Calculated properties

Compound  Space group  Theory  Result
SrAu3Sb2  P-1  r2SCAN+rVV10  formation energy per atom -0.46 eV per atom
MoK2I4Cl2  C2/m, no. 12  r2SCAN+U+rVV10  formation energy per atom -1.14 eV per atom
Th6Mn23-type Fe23Zr6  Fm-3m, no. 225  r2SCAN  net spin moment 1.74 μ_B/atom
Al4Pt3PdY2  P-4m2, no. 115  r2SCAN  ε_1 at 633 nm -8.9; dielectric loss factor ε″ at 633 nm wavelength 14
MgCuP  F-43m  r2SCAN  n-type DOS effective mass 1.3 m0; effective density of states in the conduction band at 300 K 3.6e+19 per cm³; gap to the next-higher conduction band 0.48 eV; hole effective mass 0.46 m0; hole DOS mass m_dh 1.6 m0; 300 K effective density of valence-band states N_V 5.3e+19 per cm³
Cu2YbNaF8  I422, no. 97  r2SCAN+U  net spin moment 0.08 μ_B/atom
LiBaSF  P4/nmm  r2SCAN shifted to the HSE06 gap  direct-transition absorption onset at α = 1 × 10⁴ cm⁻¹ 4.72 eV; computed onset–gap separation (E_onset − E_gap) 0.10 eV; direct-transition absorption onset at α = 10 × 10⁴ cm⁻¹ 5.47 eV; absorption coefficient at 589 nm from direct transitions 0.00 per μm; photovoltaic efficiency limit of a 0.5 μm film from direct optical transitions 0.0 %
CuNiFe  Imm2, no. 44  r2SCAN  mean Bader basin volume V_Bader of Fe 10.8 Å^3; mean Bader basin volume V_Bader of Ni 11.7 Å^3; mean Bader basin volume V_Bader of Cu 11.4 Å^3